formula	case	theory	remark	isotropic ⁶⁹Ga hyperfine coupling a [MHz]	axial ⁶⁹Ga hyperfine coupling b (A∥ = a + 2b) [MHz]
GaP	copper substituting for gallium (CuGa), charge 0, spin 1, about C3v symmetry, nucleus: Ga with 4 P at 2.34 to 2.37 Å, 3.9 Å from the atom with the most spin, mean of 3 alike	DD-PBE0 on HSE06 geometries	sensitive to the k-mesh; rough, as it's sensitive to the k-mesh; the isotropic part lacks core polarization	-15.9	-0.42